Simulation summary

According to SevenNet-l3i5 (machine-learned potential), AlIn6Sb7 (R3) has a Voigt–Reuss–Hill shear modulus of 12.75 GPa, a Hill Young's modulus EH of 34.40 GPa, a C11 of 56.83 GPa, a C12 of 29.63 GPa, a C13 of 27.55 GPa and a C33 of 59.11 GPa.
At the PBE+U level, V2Cl (C222) shows an electronic density of states near the Fermi level (within about 0.2 eV) of 0.843 states/eV per atom and a mean Fermi speed of 2.545 10⁵ m/s.
According to LDA, ilmenite-type manganese metastannate (+3% biaxial strain in the (0001) plane, other dimensions held) has a maximum spin magnetic moment on a single atom of 4.744 μ_B.
At the PET-OMat-S (machine-learned potential) level, Ti7HfSi7Ge (Pm) (at 4.5 GPa) shows a cell volume per atom of 15 Å^3/atom.
In experiments on Cs2NaFeF6 (Fm-3m), a = 8.739 Å (elpasolite, metastable high-pressure phase, diffraction). According to PBE, cubic Cs2NaFeF6 (Fm-3m) has a calculated density of 4.361 g/cc, a nearest-neighbor distance averaged over all atoms of 2.265 Å, an a-axis lattice constant of 8.873 Å and an average nearest-neighbor distance at the 12-coordinate Cs site of 3.146 Å.
At the PBE+D3(BJ) level, NbAlAs2Br2 (P2/m) shows a cell volume per atom of 22 Å^3/atom.
According to PBE, a freestanding sheet of NbVO4 has a work function of 7.5 eV.
At the PBEsol level, Na4Br3Cl (Pm-3m) shows a cell volume per atom of 25 Å^3/atom.